Calculations on CaNiGe [#129] with revTPSS yield a volume of 18.8 Å³/atom.
Calculations on Cu2SnSeS2 [#9] with r2SCAN+rVV10 yield a volume of 20.7 Å³/atom.